First-principles data

With r²SCAN+rVV10, we obtain for SiBiP (Pc, No. 7) a silicon 3p density of states at the Fermi energy per eV per silicon atom of 0.011, a bismuth 6s density of states at the Fermi energy per eV per bismuth atom of 0.025, a bismuth 6p density of states at the Fermi energy per eV per bismuth atom of 0.33 and a phosphorus 3p density of states at the Fermi energy per eV per phosphorus atom of 0.023.